Computed values

Crystal; Space group; System; Method; Remark; ²⁵Mg isotropic hyperfine coupling constant [MHz]; Anisotropic ²⁵Mg hyperfine coupling constant b (A∥ = a + 2b) [MHz]
MgO; Fm-3m; interstitial H, charge 0, spin 1/2, about Td symmetry, nucleus: Mg with 1 H at 1.87 Å and 6 O at 2.08 to 2.19 Å, 1.87 Å from the atom with the most spin, mean of 4 alike; PBEsol on HSE06 geometries; "this charge is never the stable one; the isotropic part lacks core polarization"; 0.12; -0.67